Calculated properties

Q: What does PBE+U give for barium orthovanadate (space group R-3m) (remark: the highest of several in any direction)?
A: The LO phonon at Γ is 902 cm⁻¹.

Task: estimate the GGA-PBEsol result for rock-salt titanium nitride (space group Fm-3m) (remark: the same as its TO mode, since it is a metal in this method).
Answer: LO phonon at Γ 536 cm⁻¹

Task: estimate the RPBE result for 3R-LaCuO<sub>2</sub> (remark: the highest of several in any direction).
Answer: LO phonon at Γ 642 cm⁻¹

Task: estimate the HSE06+D3 result for tetragonal rutile tin dioxide (remark: the highest of several in any direction).
Answer: LO phonon at Γ 775 cm⁻¹